Simulation summary

When Be on C's site next to O on C's site in C in Fd-3m (in its lowest form at each charge) is calculated with DD-r2SCAN, the lowest principal value of the elastic dipole (positive if it expands the crystal) (charge -2, Fermi level at the valence band top) is 6.1 eV, the middle principal value of the elastic dipole (positive if it expands the crystal) (charge -2, Fermi level at the valence band top) is 8.2 eV and the highest principal value of the elastic dipole (positive if it expands the crystal) (charge -2, Fermi level at the valence band top) is 40.5 eV.

We ran DD-r2SCAN on a C–C defect pair (C_P–C_P) in InP (indium phosphide) (most favourable atomic arrangement for each defect charge) (remark: the pair may not be bound) and found that its lowest principal value of the elastic dipole (positive if it expands the crystal) (charge -2, Fermi level at the valence band top) is -20.0 eV, its middle principal value of the elastic dipole (positive if it expands the crystal) (charge -2, Fermi level at the valence band top) is -18.4 eV and its highest principal value of the elastic dipole (positive if it expands the crystal) (charge -2, Fermi level at the valence band top) is -18.4 eV.

When a Mg–vacancy defect pair (Mg_Sc–Va_O) in cubic Sc2O3 in Ia-3 (most favourable atomic arrangement for each defect charge) is calculated with HSE06 (remark: not checked against measurements), the lowest principal value of the elastic dipole (positive if it expands the crystal) (charge +1, Fermi level at the valence band top) is -2.6 eV, the middle principal value of the elastic dipole (positive if it expands the crystal) (charge +1, Fermi level at the valence band top) is -0.1 eV and the highest principal value of the elastic dipole (positive if it expands the crystal) (charge +1, Fermi level at the valence band top) is 2.1 eV.

We ran PBEsol on a vanadium interstitial defect in zinc-blende BN (lowest-energy state along the hop path) (remark: a rival form or path lies close; not checked against measurements) and found that its lowest principal value of the elastic dipole (positive if it expands the crystal) (charge +2, Fermi level at the valence band top) is 30.8 eV, its middle principal value of the elastic dipole (positive if it expands the crystal) (charge +2, Fermi level at the valence band top) is 52.1 eV and its highest principal value of the elastic dipole (positive if it expands the crystal) (charge +2, Fermi level at the valence band top) is 52.1 eV.

When a Ga–Mg defect pair (Ga_Si–Mg_Si) in alpha-quartz SiO2 (most favourable atomic arrangement for each defect charge) is calculated with DD-r2SCAN (remark: the pair may not be bound; the supercell may bias an open shell's anisotropy; not checked against measurements), the lowest principal value of the elastic dipole (positive if it expands the crystal) (charge -2, Fermi level at the valence band top) is 1.8 eV, the middle principal value of the elastic dipole (positive if it expands the crystal) (charge -2, Fermi level at the valence band top) is 4.0 eV and the highest principal value of the elastic dipole (positive if it expands the crystal) (charge -2, Fermi level at the valence band top) is 10.2 eV.

We ran r²SCAN on S on N's site next to interstitial N in wurtzite GaN in P63mc (in its lowest form at each charge) (remark: not checked against measurements) and found that its lowest principal value of the elastic dipole (positive if it expands the crystal) (charge 0) is 19.6 eV, its middle principal value of the elastic dipole (positive if it expands the crystal) (charge 0) is 24.1 eV and its highest principal value of the elastic dipole (positive if it expands the crystal) (charge 0) is 32.6 eV.

When a Cu–N defect pair (Cu_Zn–N_O) in ZnO (zinc oxide) (most favourable atomic arrangement for each defect charge) is calculated with r²SCAN (remark: not checked against measurements), the lowest principal value of the elastic dipole (positive if it expands the crystal) (charge +2, Fermi level at the valence band top) is 10.6 eV, the middle principal value of the elastic dipole (positive if it expands the crystal) (charge +2, Fermi level at the valence band top) is 18.6 eV and the highest principal value of the elastic dipole (positive if it expands the crystal) (charge +2, Fermi level at the valence band top) is 21.3 eV.

When a N–Zn defect pair (N_P–Zn_Ga) in GaP (gallium phosphide) (most favourable atomic arrangement for each defect charge) is calculated with r²SCAN (remark: not checked against measurements), the lowest principal value of the elastic dipole (positive if it expands the crystal) (charge -1, Fermi level at the valence band top) is -12.7 eV, the middle principal value of the elastic dipole (positive if it expands the crystal) (charge -1, Fermi level at the valence band top) is -12.7 eV and the highest principal value of the elastic dipole (positive if it expands the crystal) (charge -1, Fermi level at the valence band top) is -11.5 eV.

When Sr on Zr's site next to interstitial F in monoclinic ZrO2 in P21/c (in its lowest form at each charge) is calculated with DD-r2SCAN (remark: not checked against measurements), the lowest principal value of the elastic dipole (positive if it expands the crystal) (charge -3, Fermi level at the valence band top) is 17.8 eV, the middle principal value of the elastic dipole (positive if it expands the crystal) (charge -3, Fermi level at the valence band top) is 18.7 eV and the highest principal value of the elastic dipole (positive if it expands the crystal) (charge -3, Fermi level at the valence band top) is 29.8 eV.

When a Ta–O defect pair (Ta_Hf–O_i) in HfZrO4 (hafnium zirconium oxide) in Pc (ordered phase of the alloy, minimum-energy defect configuration at each q) is calculated with r²SCAN (remark: not checked against measurements), the lowest principal value of the elastic dipole (positive if it expands the crystal) (charge -1, Fermi level at the valence band top) is -4.4 eV, the middle principal value of the elastic dipole (positive if it expands the crystal) (charge -1, Fermi level at the valence band top) is -0.8 eV and the highest principal value of the elastic dipole (positive if it expands the crystal) (charge -1, Fermi level at the valence band top) is 13.8 eV.

We ran DD-r2SCAN on N on O's site next to Sc on Hf's site in monoclinic HfO2 in P21/c (in its lowest form at each charge) (remark: the supercell may bias an open shell's anisotropy; not checked against measurements) and found that its lowest principal value of the elastic dipole (positive if it expands the crystal) (charge +1, Fermi level at the valence band top) is -0.5 eV, its middle principal value of the elastic dipole (positive if it expands the crystal) (charge +1, Fermi level at the valence band top) is 1.1 eV and its highest principal value of the elastic dipole (positive if it expands the crystal) (charge +1, Fermi level at the valence band top) is 7.6 eV.

We ran HSE06 on a Fe–Li defect pair (Fe_Ga–Li_i) in β-Ga2O3 (most favourable atomic arrangement for each defect charge) (remark: the supercell may bias an open shell's anisotropy; not checked against measurements) and found that its lowest principal value of the elastic dipole (positive if it expands the crystal) (charge +1, Fermi level at the valence band top) is 2.8 eV, its middle principal value of the elastic dipole (positive if it expands the crystal) (charge +1, Fermi level at the valence band top) is 6.8 eV and its highest principal value of the elastic dipole (positive if it expands the crystal) (charge +1, Fermi level at the valence band top) is 13.0 eV.

We ran DD-r2SCAN on a Na–Na defect pair (Na_Ca–Na_Ca) in CaF2 (calcium fluoride) in Fm-3m (most favourable atomic arrangement for each defect charge) (remark: the spin is unsure; the supercell may bias an open shell's anisotropy; not checked against measurements) and found that its lowest principal value of the elastic dipole (positive if it expands the crystal) (charge +1, Fermi level at the valence band top) is -4.1 eV, its middle principal value of the elastic dipole (positive if it expands the crystal) (charge +1, Fermi level at the valence band top) is 6.2 eV and its highest principal value of the elastic dipole (positive if it expands the crystal) (charge +1, Fermi level at the valence band top) is 8.9 eV.

We ran HSE06 on a Be–H defect pair (Be_Ga–H_i) in GaSb (gallium antimonide) (most favourable atomic arrangement for each defect charge) (remark: not checked against measurements) and found that its lowest principal value of the elastic dipole (positive if it expands the crystal) (charge 0) is -1.5 eV, its middle principal value of the elastic dipole (positive if it expands the crystal) (charge 0) is -1.5 eV and its highest principal value of the elastic dipole (positive if it expands the crystal) (charge 0) is 0.9 eV.

We ran HSE06 on a vacancy of C next to a vacancy of Si in 4H-SiC in P63mc (in its lowest form at each charge) (remark: the spin is unsure; not checked against measurements) and found that its lowest principal value of the elastic dipole (positive if it expands the crystal) (charge +1, Fermi level at the valence band top) is -3.1 eV, its middle principal value of the elastic dipole (positive if it expands the crystal) (charge +1, Fermi level at the valence band top) is 0.0 eV and its highest principal value of the elastic dipole (positive if it expands the crystal) (charge +1, Fermi level at the valence band top) is 5.1 eV.

We ran r²SCAN on a Mg–N defect pair (Mg_Al–N_O) in rhombohedral AlLaO3 (most favourable atomic arrangement for each defect charge) (remark: rough, as the host's stress is far from linear; not checked against measurements) and found that its lowest principal value of the elastic dipole (positive if it expands the crystal) (charge +2, Fermi level at the valence band top) is 12.9 eV, its middle principal value of the elastic dipole (positive if it expands the crystal) (charge +2, Fermi level at the valence band top) is 17.9 eV and its highest principal value of the elastic dipole (positive if it expands the crystal) (charge +2, Fermi level at the valence band top) is 35.7 eV.